Calculated properties

PBEsol on rescaled r2SCAN geometries run on TiSi2 [Fddd], free-standing [100] NW (diameter 0.95 nm), a < b < c setting, 24 atoms per wire unit cell, composition Ti8Si16 (remark: not checked against measurements; partly reconstructed from the ideal cut) finished: formation energy per atom relative to the parent bulk crystal at 0 K = 0.802 eV per atom, energy relative to bulk, normalised to the nominal surface area (T = 0 K) = 2.19 J/m2
PBEsol on rescaled r2SCAN geometries run on MoP [P-6m2], free-standing [10-10] NW (diameter 1.2 nm), 44 atoms per unit cell, composition Mo22P22 (remark: not checked against measurements) finished: formation energy per atom relative to the parent bulk crystal at 0 K = 0.809 eV per atom, energy relative to bulk, normalised to the nominal surface area (T = 0 K) = 2.74 J/m2